DFT results

## Si3N4, recoiling N atom, β-Si3N4 structure, on a threefold axis, bonded to 3 Si, 182-atom cell at 0 K, kicked about 3° off [11-20], 22° from pointing at a bonded neighbour, on a line that passes 0.2 Å from the N atom 4.8 Å ahead, one trajectory after a recoil of 32.6 eV
r2SCAN molecular dynamics results
kinetic energy of the struck atom (at 25.7 fs): 2.63 eV
kinetic energy of the struck atom (at 39.37 fs): 0.26 eV
kinetic energy of the struck atom (at 58.36 fs): 1.89 eV
kinetic energy of the struck atom (at 87.66 fs): 0.80 eV
kinetic energy of the struck atom (at 129.71 fs): 0.18 eV
kinetic energy of the struck atom (at 195.67 fs): 0.10 eV

## silicon (Fd3̄m), silicon recoil atom, bonded to 4 Si, 144-atom cell at 0 K, kicked along [0.84 -0.49 -1], 15° from pointing at a bonded neighbour, on a line that passes 0.6 Å from the Si atom 2.3 Å ahead, one trajectory after a recoil of 14.3 eV
r2SCAN molecular dynamics results
kinetic energy of the struck atom (at 3.43 fs): 13.28 eV
kinetic energy of the struck atom (at 5.83 fs): 10.95 eV
kinetic energy of the struck atom (at 8.54 fs): 6.89 eV
kinetic energy of the struck atom (at 12.2 fs): 2.57 eV
kinetic energy of the struck atom (at 17.53 fs): 1.68 eV
kinetic energy of the struck atom (at 25.08 fs): 1.54 eV

## SiGe (F-43m), recoiling Ge atom, bonded to 4 Si, 144-atom cell at 0 K, kicked along [-0.08 -1 -0.75], 33° from pointing at a bonded neighbour, on a line that passes 0.6 Å from the Ge atom 3.9 Å ahead, one trajectory after a recoil of 17.2 eV
r2SCAN molecular dynamics results
kinetic energy of the struck atom (at 60.37 fs): 1.74 eV
kinetic energy of the struck atom (at 91.18 fs): 0.35 eV
kinetic energy of the struck atom (at 134.94 fs): 0.15 eV
kinetic energy of the struck atom (at 199.42 fs): 0.36 eV
kinetic energy of the struck atom (at 296.75 fs): 3.36 eV
kinetic energy of the struck atom (at 444.75 fs): 0.54 eV

## SiC (F-43m), recoiling C atom, bonded to 4 Si, 184-atom cell at 0 K, kicked about 3° off [110], 33° from pointing at a bonded neighbour, on a line that passes 0.2 Å from the C atom 3.1 Å ahead, one trajectory after a recoil of 24.8 eV
r2SCAN molecular dynamics results
kinetic energy of the struck atom (at 23.71 fs): 3.39 eV
kinetic energy of the struck atom (at 35.97 fs): 2.49 eV
kinetic energy of the struck atom (at 54.97 fs): 0.94 eV
kinetic energy of the struck atom (at 81.02 fs): 0.96 eV
kinetic energy of the struck atom (at 121.04 fs): 1.18 eV
kinetic energy of the struck atom (at 181.61 fs): 1.00 eV